Simulation summary

Crystal  Case  Functional  Remark  NQCC C_Q for ¹⁷O [MHz]
amorphous InGaZnO4  O atom (bonded to 2 Ga and 1 Zn; 2.83 Å from the defect) at an O vacancy holding two H (charge +2; as one H on metal and a hydroxyl; the missing O was bonded to 1 In, 1 Ga and 1 Zn; nearest metals Ga at 1.8 Å, In at 2.4 Å, Zn at 2.5 Å, Zn at 3.0 Å and Ga at 3.6 Å)  HSE06 on r2SCAN geometries  such values missed their lab check; a learned potential made the glass  5.01